Simulation summary

CaNi2O4 (Pbcm, #57); r2SCAN; atomic volume 10.0 A^3/atom
ordered MgTe0.5Se0.5 (P63/mmc, #194); r2SCAN+rVV10; G-modulus 35 GPa; elastic modulus (E) 87 GPa